Computed values

HSE06 (relaxed in HSE06) run on interstitial hydrogen in amorphous gallium zinc oxide (Ga:Zn = 1:1), 162-atom sample no. 4, Fermi level at the conduction band minimum, against ½H2 (remark: a learned potential made the glass; not checked against measurements) finished: defect formation energy at the lowest-energy site, q = +1 = -0.36 eV, formation energy at the energetically preferred site for net charge -1, taking only the hydride form for the -1 state = 0.12 eV
r2SCAN run on interstitial hydrogen in amorphous gallium zinc oxide (Ga:Zn = 1:2), 156-atom sample no. 2, Fermi level at the conduction band minimum, against ½H2 (remark: a learned potential made the glass; not checked against measurements) finished: defect formation energy at the lowest-energy site, q = +1 = -1.28 eV, formation energy at the energetically preferred site for net charge -1, taking only the hydride form for the -1 state = 0.75 eV
HISS run on an O vacancy in amorphous In-Ga-Zn oxide (In:Ga:Zn = 2:3:1), 174-atom sample no. 8, Fermi level at the conduction band minimum, against ½O2 (remark: a learned potential made the glass; not checked against measurements; corrected for the glass's own relaxation) finished: defect formation energy at the lowest-energy site, q = +2 = 3.09 eV
HISS run on hydrogen interstitial (H_i) in a-In-Ga-Zn-O with In:Ga:Zn = 3:1:1, 168-atom sample no. 7, Fermi level at the conduction band minimum, against ½H2 (remark: a learned potential made the glass; not checked against measurements) finished: defect formation energy at the lowest-energy site, q = +1 = -1.12 eV, formation energy at the energetically preferred site for net charge -1, taking only the hydride form for the -1 state = 0.42 eV, formation energy of a hydroxyl with two nearby trapped electrons at the most stable site in charge state -1 = -0.13 eV
HISS run on hydrogen interstitial in low-density a-InGaZnO4 with a density of 5.24 g cm⁻³, 168-atom sample no. 3, Fermi level at the conduction band minimum, against ½H2 (remark: a learned potential made the glass; not checked against measurements) finished: defect formation energy at the lowest-energy site, q = +1 = -0.88 eV, formation energy at the energetically preferred site for net charge -1, taking only the hydride form for the -1 state = -0.02 eV, formation energy of a hydroxyl with two nearby trapped electrons at the most stable site in charge state -1 = -1.06 eV
DD-PBE0 run on V_O in amorphous In-Ga-Zn-O (In:Ga:Zn = 2:1:1 at. ratio), 171-atom sample no. 7, Fermi level at the conduction band minimum, against ½O2 (remark: a learned potential made the glass; not checked against measurements) finished: defect formation energy at the lowest-energy site, q = +2 = 2.37 eV, defect formation energy at the lowest-energy site, q = 0 = 2.22 eV
HSE06 (relaxed in HSE06) run on interstitial H in amorphous In-Zn oxide (In:Zn = 1:2), 156-atom sample no. 7, Fermi level at the conduction band minimum, against ½H2 (remark: a learned potential made the glass; not checked against measurements; includes a lasting rearrangement of the glass) finished: formation energy of a hydroxyl with two nearby trapped electrons at the most stable site in charge state -1 = 0.04 eV
r2SCAN run on hydrogen interstitial (H_i) in a-In-Ga-Zn-O with In:Ga:Zn = 3:2:1, mean over samples, Fermi level at the conduction band minimum, against ½H2 (remark: a learned potential made the glass; not checked against measurements) finished: defect formation energy at the lowest-energy site, q = +1 = -1.25 eV, formation energy at the energetically preferred site for net charge -1, taking only the hydride form for the -1 state = 0.96 eV
HISS run on V_O in amorphous In-Ga-Zn-O (In:Ga:Zn = 4:1:1 at. ratio), mean over samples, Fermi level at the conduction band minimum, against ½O2 (remark: a learned potential made the glass; not checked against measurements) finished: defect formation energy at the lowest-energy site, q = +2 = 2.32 eV, defect formation energy at the lowest-energy site, q = 0 = 2.81 eV
r2SCAN run on V_O in amorphous In-Ga-Zn-O (In:Ga:Zn = 10:1:1 at. ratio), 177-atom sample no. 1, Fermi level at the conduction band minimum, against ½O2 (remark: a learned potential made the glass; not checked against measurements) finished: defect formation energy at the lowest-energy site, q = +2 = 1.40 eV
HSE06 run on V_O in amorphous In-Ga-Zn-O (In:Ga:Zn = 1:2:1 at. ratio), 171-atom sample no. 8, Fermi level at the conduction band minimum, against ½O2 (remark: a learned potential made the glass; not checked against measurements; corrected for the glass's own relaxation) finished: defect formation energy at the lowest-energy site, q = +2 = 2.79 eV
DD-PBE0 run on H interstitial defect in amorphous In2O3, 180-atom sample no. 3, Fermi level at the conduction band minimum, against ½H2 (remark: a learned potential made the glass; not checked against measurements; includes a lasting rearrangement of the glass) finished: formation energy of a hydroxyl with two nearby trapped electrons at the most stable site in charge state -1 = -0.66 eV
HSE06 (relaxed in HSE06) run on oxygen vacancy in amorphous gallium–zinc oxide (Ga:Zn atomic ratio 1:5), mean over samples, Fermi level at the conduction band minimum, against ½O2 (remark: a learned potential made the glass; not checked against measurements) finished: defect formation energy at the lowest-energy site, q = +2 = 2.85 eV, defect formation energy at the lowest-energy site, q = 0 = 2.71 eV
HSE06 (relaxed in HSE06) run on interstitial H in amorphous In-Ga-Zn oxide (In:Ga:Zn = 3:1:2), 168-atom sample no. 2, Fermi level at the conduction band minimum, against ½H2 (remark: a learned potential made the glass; not checked against measurements) finished: defect formation energy at the lowest-energy site, q = +1 = -1.39 eV, formation energy at the energetically preferred site for net charge -1, taking only the hydride form for the -1 state = 0.60 eV
HISS run on hydrogen interstitial (H_i) in a-In-Ga-Zn-O with In:Ga:Zn = 1:3:6, 154-atom sample no. 5, Fermi level at the conduction band minimum, against ½H2 (remark: a learned potential made the glass; not checked against measurements; includes a lasting rearrangement of the glass) finished: formation energy of a hydroxyl with two nearby trapped electrons at the most stable site in charge state -1 = -0.01 eV
HISS run on V_O in amorphous In-Ga-Zn-O (In:Ga:Zn = 2:1:2 at. ratio), 161-atom sample no. 5, Fermi level at the conduction band minimum, against ½O2 (remark: a learned potential made the glass; not checked against measurements; corrected for the glass's own relaxation) finished: defect formation energy at the lowest-energy site, q = +2 = 2.81 eV
DD-PBE0 run on an O vacancy in amorphous In-Zn oxide (In:Zn = 5:1), 174-atom sample no. 7, Fermi level at the conduction band minimum, against ½O2 (remark: a learned potential made the glass; not checked against measurements) finished: defect formation energy at the lowest-energy site, q = 0 = 2.57 eV
HSE06 run on missing oxygen atom in the amorphous Ga2O3 network, 180-atom sample no. 4, Fermi level at the conduction band minimum, against ½O2 (remark: a learned potential made the glass; not checked against measurements; corrected for the glass's own relaxation) finished: defect formation energy at the lowest-energy site, q = +2 = 3.67 eV
r2SCAN run on hydrogen interstitial (H_i) in a-In-Ga-Zn-O with In:Ga:Zn = 1:3:2, 168-atom sample no. 3, Fermi level at the conduction band minimum, against ½H2 (remark: a learned potential made the glass; not checked against measurements) finished: defect formation energy at the lowest-energy site, q = +1 = -1.25 eV, formation energy at the energetically preferred site for net charge -1, taking only the hydride form for the -1 state = 0.84 eV, formation energy of a hydroxyl with two nearby trapped electrons at the most stable site in charge state -1 = 0.34 eV
DD-PBE0 run on interstitial hydrogen in amorphous gallium zinc oxide (Ga:Zn = 2:1), 168-atom sample no. 2, Fermi level at the conduction band minimum, against ½H2 (remark: a learned potential made the glass; not checked against measurements) finished: defect formation energy at the lowest-energy site, q = +1 = 0.03 eV, formation energy at the energetically preferred site for net charge -1, taking only the hydride form for the -1 state = -0.31 eV
HSE06 (relaxed in HSE06) run on interstitial H in amorphous In-Ga-Zn oxide (In:Ga:Zn = 1:4:1), 174-atom sample no. 3, Fermi level at the conduction band minimum, against ½H2 (remark: a learned potential made the glass; not checked against measurements; includes a lasting rearrangement of the glass) finished: formation energy of a hydroxyl with two nearby trapped electrons at the most stable site in charge state -1 = -0.07 eV
HISS run on hydrogen interstitial (H_i) in a-In-Ga-Zn-O with In:Ga:Zn = 4:2:3, 168-atom sample no. 1, Fermi level at the conduction band minimum, against ½H2 (remark: a learned potential made the glass; not checked against measurements) finished: defect formation energy at the lowest-energy site, q = +1 = -0.96 eV, formation energy at the energetically preferred site for net charge -1, taking only the hydride form for the -1 state = 0.61 eV, formation energy of a hydroxyl with two nearby trapped electrons at the most stable site in charge state -1 = 0.60 eV
DD-PBE0 run on oxygen vacancy in amorphous indium–gallium oxide (In:Ga atomic ratio 1:5), 180-atom sample no. 6, Fermi level at the conduction band minimum, against ½O2 (remark: a learned potential made the glass; not checked against measurements) finished: defect formation energy at the lowest-energy site, q = 0 = 2.40 eV
DD-PBE0 run on interstitial hydrogen in amorphous indium gallium oxide (In:Ga = 3:1), 180-atom sample no. 7, Fermi level at the conduction band minimum, against ½H2 (remark: a learned potential made the glass; not checked against measurements; includes a lasting rearrangement of the glass) finished: formation energy of a hydroxyl with two nearby trapped electrons at the most stable site in charge state -1 = 0.29 eV